The band of the skeletal bend at Mo bonded to Cl, two O and Si (mixed with the motion of the slab's own bonds; Mo-Cl stretch of Cl bonded to Mo; one mode per cell) at the reacting site after the step Si-H* + MoO2Cl2 → Si-MoO2Cl* + HCl on Si(111), with one H on each top Si atom (1.2 nm² cell) was studied in r2SCAN+rVV10 (remark: the product may have lower forms; less sure, as it couples to atoms that were held), where its harmonic frequency ω equals 321 cm-1 and its harmonic frequency ω of the deuterated analog (D for H) equals 321 cm-1.